clean copper (111) surface, reaction AlH3(NMe3) → AlH2(NMe3)* + H* (AlH3(NMe3) = trihydrido(trimethylamine)aluminium) at a full inhibitor layer of aniline (bound by aniline → C6H6N* + ½ H2; 5.4 per nm²), surface cell area 1.48 nm², p = 10 Pa
functional: transition-state theory on r²SCAN+rVV10
remark: not checked against measurements; a lower path may exist; from a constrained structure, not a true saddle; with estimated vibrations
lg(A/s⁻¹) for the forward reaction of the adsorbed reactant, T = 250 °C: 12.3
log10 of the rate constant from the adsorbed state in s⁻¹ at 250 °C: -25.6

clean tungsten (110) surface, reaction Mo(cht)(CO)3 → Mo(cht)(CO)2* + CO* (Mo(cht)(CO)3 = tricarbonyl(cycloheptatriene)molybdenum) at a full inhibitor layer of ethanol (bound by EtOH → C2H5O* + ½ H2; 6.7 per nm²), surface cell area 1.48 nm², p = 10 Pa
functional: transition-state theory on r²SCAN+rVV10
remark: not checked against measurements; a higher saddle may lie on the way; from a constrained structure, not a true saddle; other bonds change too; the inhibitors move aside, over an unknown barrier; the top is only an upper limit; the top may be a constrained point on the way into the layer; with estimated vibrations
lg(A/s⁻¹) for the forward reaction of the adsorbed reactant, T = 250 °C: 9.4
log10 of the rate constant from the adsorbed state in s⁻¹ at 250 °C: -20.0